Simulation summary

With transition-state theory with Eckart tunneling on PBE0-D3(BJ)//ωB97X-D3(BJ), we obtain for the gas-phase silylation RuOF4 + SiH2Cl2 → RuO(SiHCl2)F3 + HF (remark: not checked against measurements) a base-10 logarithm of the limiting high-pressure rate constant k_∞ in cm³ molecule⁻¹ s⁻¹ at 100 °C of -31.0, a base-10 logarithm of the limiting high-pressure rate constant k_∞ in cm³ molecule⁻¹ s⁻¹ at 200 °C of -27.6, a base-10 logarithm of the limiting high-pressure rate constant k_∞ in cm³ molecule⁻¹ s⁻¹ at 300 °C of -25.3 and a base-10 logarithm of the limiting high-pressure rate constant k_∞ in cm³ molecule⁻¹ s⁻¹ at 400 °C of -23.7. With r²SCAN+rVV10, we obtain for the reaction Si2H6(g) → SiH3* + SiH3* (dissociative adsorption; SiH3 goes to the N atom and SiH3 to the Al atom) at two bonded surface atoms (bare Al and bare N) on clean AlN(10-10) (1.23 nm² cell) (remark: other bonds change too) a change in outward dipole moment per cell from the initial surface to the transition state of -0.01 e Å. With r²SCAN with a full core hole, we obtain for an O atom (neighbours Zn at 1.83 Å (which has 3 O), Zn at 1.87 Å (4 O), Zn at 1.89 Å (4 O)) in amorphous Ga-Zn-O with Ga:Zn = 2:1 (melt-quench model no. 6, without defects, 1 eV smearing, energy calibration from the experimental ZnO peak position) (remark: such values missed their lab check; a learned potential made the glass) an oxygen K-edge photoabsorption onset (defined by σ reaching 0.25 Mb) of 531.92 eV, an O K-edge XAS centroid (528–548 eV) of 538.96 eV, a photon energy of the 1st of 3 absorption maxima at the oxygen K edge of 535.4 eV, an O K-edge photoabsorption peak location (no. 2 of 3) of 538.5 eV and an energy position of peak 3 of 3 in the O K-edge absorption spectrum of 545.8 eV. Calculations on an O atom (bonded to 3 In at 2.01 to 2.16 Å) in amorphous In-Zn-O with In:Zn = 5:1 (defect-free, melt-quenched sample 5) with r²SCAN (remark: such values missed their lab check; a learned potential made the glass) yield a ¹⁷O quadrupole coupling constant (C_Q) of -2.98 MHz and an EFG asymmetry parameter η of 0.62. With r²SCAN+rVV10 on rescaled PBEsol geometries, we obtain for the ledge along [-111] on the (211)-oriented surface of tungsten in Im-3m, #229 (vicinal model: unreconstructed (734), single-height steps, terrace width = 15.6 Å) (remark: this method missed its lab check; not converged with the slab's thickness or the k-mesh) a formation energy per step-edge period of 214 meV and a step energy per unit length of 77.9 meV/Å. Calculations on an In atom (bonded to 6 O; 3.12 Å from the defect) at interstitial H (charge +1; as a hydroxyl; nearest metals In at 2.5 Å, In at 2.7 Å, Ga at 2.7 Å, In at 2.7 Å and In at 2.9 Å) in amorphous In-Ga oxide (In:Ga = 2:1) with r²SCAN (remark: not checked against measurements; a learned potential made the glass; without the cell's charged background, about 0.2 eV higher per unit of positive charge; with the core hole its sign may differ) yield an initial-state ΔBE(In 1s) vs. the In mean in the defect-free film of -0.33 eV and an initial-state In 1s core-level binding energy shift relative to the same atom in the defect-free structure of 0.11 eV. With HSE06, we obtain for a Pd interstitial (Pd_i) in Ge4SeS3 in P-1, #2 (atomically ordered alloy) (remark: a lower state may be missing; a charge may not be stable; this method missed its lab check on levels) a zero-phonon line for electron capture in charge state +1 of 1.28 eV, a relaxation energy for electron capture in charge state +1 of 0.36 eV, an E_em (radiative e⁻ capture, initial charge +1) of 0.92 eV and a photoluminescence linewidth at room temperature for recombination of a conduction-band electron with the defect in charge state +1 of 0.33 eV. Calculations on a Ga atom (neighbours O at 1.83, 1.90, 2.12 and 2.24 Å; H at 1.58 Å; nearest metal Ga at 2.88 Å; 1.58 Å from the defect) at an O vacancy holding two H (charge +2; as one H on metal and a hydroxyl; the missing O was bonded to 3 Ga; nearest metals Ga at 1.9 Å, Ga at 2.2 Å, Ga at 2.3 Å, In at 3.5 Å and Ga at 3.7 Å) in amorphous In-Ga-O with In:Ga = 1:5 with LAK ΔSCF on r²SCAN geometries (remark: not checked against measurements; a learned potential made the glass; without the cell's charged background, about 0.2 eV higher per unit of positive charge) yield a Ga 2p binding energy relative to the average for gallium in the defect-free film of 0.21 eV. With HSE06, we obtain for Mg on Hf's site next to W on Hf's site in monoclinic HfO2 in P21/c (in its lowest form at each charge) (remark: the supercell may bias an open shell's anisotropy; not checked against measurements) a change in formation energy per unit tensile biaxial strain in the (001) plane for charge state -2 with the Fermi level at the valence band maximum of -13 meV/% and a ∂E_form/∂ε for [100] uniaxial loading with free lateral relaxation, tensile strain positive, charge -2, Fermi energy at the VBM of -71 meV/%. Calculations on GaSb (space group F-43m) doped with 5.5×10²⁰ cm⁻³ Si occupying 3.12% of the Ga sublattice (periodically repeated neutral impurity, at the pure host's r2SCAN+rVV10 lattice constants, SOC not included) with r²SCAN (remark: not checked against measurements) yield an E(lowest split CBM level, doped) − E_CBM(undoped) of -0.147 eV, a spectral weight of the lowest level formed by splitting of the conduction band edge E_c of 69 %, a dopant-induced shift of the second-lowest CBM sublevel of 0.081 eV and a spectral weight of the second-lowest sublevel of the split CBM of 28 %. Calculations on a Zn atom (bonded to 5 O; to 4 O without the defect; 3.44 Å from the defect) at an O vacancy (charge +2; the missing O was bonded to 2 In and 2 Zn; nearest metals Zn at 2.2 Å, In at 2.5 Å, Zn at 2.6 Å, In at 2.6 Å and Zn at 3.3 Å) in amorphous In-Zn-O with In:Zn = 1:2 with HSE06 on r²SCAN geometries (remark: such values missed their lab check; a learned potential made the glass) yield a ⁶⁷Zn NMR quadrupolar coupling parameter C_Q of -7.9 MHz. With r²SCAN with HSE06 band edges, we obtain for Er on Pb's site in Pb2ZrTiO6 in R3m (on the 3a site with 9 O neighbours at a mean 2.77 Å, in the growth that favours it most, with chemical potentials relative to the elements of -6 eV for Er and 0 eV for Pb) (remark: the guest's 4f shell is frozen; not checked against measurements) a formation energy at the VBM for charge state +1 of -1.25 eV and a defect formation energy at mid-gap of 0.69 eV. With LAK on r²SCAN geometries, we obtain for a Zn atom (bonded to 4 O; 3.58 Å from the defect) at interstitial H (charge -1; as a hydroxyl; nearest metals Ga at 2.5 Å, Zn at 2.6 Å, Zn at 2.8 Å, Zn at 2.8 Å and Ga at 3.1 Å) in amorphous Ga-Zn-O with Ga:Zn = 1:1 (remark: such values missed their lab check; a learned potential made the glass; metals trap two of the electrons; includes a lasting rearrangement of the glass) a ⁶⁷Zn NMR quadrupolar coupling parameter C_Q of 21.6 MHz. Calculations on the fragmentation of surface-bound Co(CH2CHCH2)(CO)3 into Co(CO)3 and CH2CHCH2 adsorbates on Si-terminated CoSi2(111) after preadsorption of 8.1 × 10¹⁴ Cl atoms/cm² (1.49 nm² surface supercell) with RPBE//rev-vdW-DF2 (remark: the surface itself rearranges; a lower path may have been missed) yield an apparent activation barrier, referenced to the gas-phase reactant of 3.35 eV. Calculations on the reaction Sr(dmae)* + F* + Hdmae(g) → Sr(dmae)2* + HF(g) (dmae = 2-dimethylaminoethoxide) at a top Sr atom (originally bonded to 7 F) on (111)-oriented SrF2 surface (surface unit cell of 1.29 nm²) with HSE06-D3(BJ)//r²SCAN+rVV10 (remark: not checked against measurements; crowded by its periodic images) yield a reaction energy of ligand uptake of 0.18 eV. Calculations on O-site vacancy in 5:1 In:La amorphous oxide (cation atomic ratio) (mean across sites) with HSE06 + transition-state theory with r²SCAN prefactors (remark: a learned potential made the glass; not checked against measurements) yield a log10 rate constant (s⁻¹) at 400 °C for the lowest-barrier vacancy migration step, q = +2 of 9.9. With r²SCAN+rVV10, we obtain for a free-standing (101) slab of tetragonal (P42/nmc) Hf0.5Zr0.5O2 with 6 cation layers (indexed on a 3.6 × 3.6 × 5.2 Å cell, Hf and Zr in alternate planes, bare, doped with 1 N for O and 1 F for O per 45 Å² cell, dopants in the middle layers) (remark: not checked against measurements; the doped film is only metastable) a mean number of cations bound to N of 4, an average bond length around nitrogen of 2.120 Å, a mean N Bader charge of -1.67 e, a mean number of cations bound to F of 4, an average bond length around fluorine of 2.360 Å and a mean F Bader charge of -0.82 e. With HSE06 ΔSCF on r²SCAN+rVV10 geometries, we obtain for a C atom (bonded to 3 H and C) of intact adsorbed acetic acid on bare (010)-oriented β-Ga2O3 surface (at a coverage of 0.73/nm²) (remark: not checked against measurements; the surface is metastable, as it has a lower form; at best metastable, as a reacted form is lower; a bond of the surface opens) a C 1s binding energy shift relative to C bonded to 3 H and C in gas-phase AcOH of -1.36 eV. With LAK, we obtain for alpha-molybdenum monoboride (remark: not checked against measurements) a Fermi surface area (both spin channels included) of 29.4 Å⁻², an average carrier speed at the Fermi level of 6.65 ×10⁵ m/s and an electronic density of states at the Fermi energy, N(E_F) of 0.304 states/(eV atom). With r²SCAN, we obtain for CuPd in Pm-3m (in tension along [111], other stresses relaxed) (remark: past the first instability in r2SCAN) a smallest Christoffel matrix eigenvalue ρv² over all directions at 10% tensile strain of 6.3 GPa and a smallest Christoffel matrix eigenvalue ρv² over all directions at 15% tensile strain of -0.4 GPa. With HSE06, we obtain for a silicon dangling bond back-bonded to three silicon atoms near the interface of HfO2 with Si(001) (0.7 Å into the Si from interface 2, the lower (001) face of Si against HfO2, total charge 0, reaction: Si-H → H in one of that atom's back bonds) (remark: one path at one site in one model; the products have a lower arrangement; this method missed its lab check) a barrier height for the reverse reaction of 0.04 eV and a reaction energy of 1.25 eV. Calculations on a P–Ti defect pair (PSi–TiSi) in β-silicon nitride (charge 0, spin 1/2, about C1 symmetry, nucleus: Si with 4 N at 1.68 to 1.76 Å, 2.99 Å from the atom with the most spin) with DD-PBE0 on HSE06 geometries (remark: the isotropic part lacks core polarization) yield an isotropic part of the ²⁹Si hyperfine tensor of -12.1 MHz and an anisotropic ²⁹Si hyperfine constant b (A∥ = a + 2b) of 0.49 MHz. With r²SCAN, we obtain for a Ga atom (neighbours O at 1.82, 1.88, 1.90, 2.02 and 2.16 Å; nearest metal Zn at 2.91 Å) in In-Ga-Zn oxide (amorphous, 5:1:6 metal atomic ratio) (defect-free, melt-quenched sample 6) (remark: not checked against measurements; a learned potential made the glass) an initial-state ΔBE(Ga 1s) vs. the Ga mean in the defect-free film of 0.02 eV. With RPBE on r²SCAN geometries, we obtain for a Ga dopant on a Si site (GaSi) in tantalum disilicide in P6222, #180 (remark: not checked against measurements) a heat of solution of gallium (references: bulk Ga and bulk Si) of 0.38 eV. With HISS, we obtain for an As–C defect pair (AsSi–CO) in α-quartz silica (net magnetization 1 μB (q = 0), 0 μB (q = -1)) (remark: it has rearranged away from the named sites; such values missed their lab check) a vertical PL energy, conduction band electron captured by the defect at q = 0 of 1.64 eV, a vertical photoionization energy for electron emission from charge state -1 of 4.18 eV, a vertical luminescence energy for valence-band hole capture, initial defect charge -1 of 4.79 eV and a vertical valence-band-to-defect transition energy, initial charge 0 of 7.33 eV. Calculations on a surface Ta atom (bonded to 10 Ta, and to S of the adsorbate; level with the adsorbate-free surface's top heavy atom; one of 3 alike) beside reacted H2S (split into S (on Ta) and 2 × H (on Ta)) on bare Ta(110) (coverage 0.81 per nm²) with RPBE ΔSCF on r²SCAN+rVV10 geometries (remark: other products may be lower) yield a Ta 4f7/2 binding energy (referenced to the Fermi level, calibrated to one measured line) of 21.93 eV and a XPS chemical shift of Ta 4f7/2 from the substrate component of 0.36 eV. With LAK on r²SCAN geometries, we obtain for an O atom (bonded to 2 Ga and 1 Zn; to 2 Ga and 2 Zn without the defect; 2.27 Å from the defect) at an O vacancy holding two H (charge +2; as one H on metal and a hydroxyl; the missing O was bonded to 2 Ga and 2 Zn; nearest metals Zn at 1.5 Å, Ga at 1.9 Å, Zn at 2.2 Å, Ga at 2.3 Å and Ga at 3.3 Å) in In-Ga-Zn oxide (amorphous, 1:3:2 metal atomic ratio) (remark: such values missed their lab check; a learned potential made the glass; the sign means little, as η is near 1) a ¹⁷O quadrupole coupling constant (C_Q) of -4.64 MHz. Calculations on the etch step Cl2(g) → Cl (on a further Ge) + Cl (on a further Si), with the surface's Si-Ge parted (the first reaction of Cl2 near the Ge-Si back bond of (*Ge)(*Si)(*SiH)GeH) on Si0.5Ge0.5(100)-(2×1), with one H on each dimer atom (at a site with one Ge that starts bonded to H at 1.54, Si at 2.40, Si at 2.46 and Ge at 2.44 Å, 1.22 nm² cell) with HSE06-D3(BJ)//r²SCAN+rVV10 (remark: r2SCAN+rVV10 missed its lab check on barriers; another bond may react more easily; one random arrangement of the alloy) yield an activation energy E_a with respect to the adsorbed reactant state of 0.56 eV, a relative TS energy (separated reactants = 0) of 0.28 eV, an energy barrier for the reverse reaction of 3.43 eV and a ΔE‡_overall (maximum of E_j − E_i with state j after state i) of 0.56 eV. Calculations on an antiparallel bilayer of GeI2 sliding from AbC AcB to AbC BaC stacking (sites lettered from the bottom, anions in capitals) with r²SCAN+rVV10 (remark: this method missed its lab check) yield a Frenkel–Kontorova soliton width for a shear wall of 3.19 nm. With r²SCAN+rVV10, we obtain for Y/P co-substituted HfO2 (monoclinic, P21/c) with cation fractions of 3.12% and 3.12%, respectively (σ = 0, single SQS configuration, Hf30YPO64) an effective coordination number of Y of 6.7, a mean bond distance of Y to its bonded neighbours of 2.247 Å, an effective coordination number of Hf of 6.5, a mean bond distance of Hf to its bonded neighbours of 2.119 Å, an effective coordination number of P of 4.0 and a mean bond distance of P to its bonded neighbours of 1.556 Å. Calculations on InSb (space group F-43m) doped with 2.3×10²⁰ cm⁻³ Cd occupying 1.56% of the In sublattice (periodically repeated neutral impurity, at the pure host's r2SCAN+rVV10 lattice constants, SOC not included) with TASK on r²SCAN geometries (remark: the same calculation in HSE06 missed its lab check) yield a Burstein–Moss shift of the undoped host at the same hole concentration in the rigid-band approximation of 0.271 eV, an optical m* (undoped host, RBA, same hole density p) of 0.352 m0 and an unscreened ħω_p (undoped host, rigid bands, same hole concentration) of 0.939 eV. Calculations on the substitutionally Mn-doped Σ5 (310)[001] symmetric tilt GB in fcc Cu (uniaxial tensile strain along the GB normal at 0 K with fixed transverse dimensions, one manganese atom per 0.20 nm² of GB, bicrystal of 40 sites, 3.6 Å wide at its narrowest, 12 Å between GBs, strain measured from the undoped bicrystal's length) with r²SCAN yield a length of the Cu–Cu bond that lengthens most under the load, at the highest stress of 2.94 Å, a largest empty-sphere radius at the maximum stress, measured to nuclear centres of 2.2 Å and a maximum interatomic lateral slip at the point of maximum stress of 0.1 Å.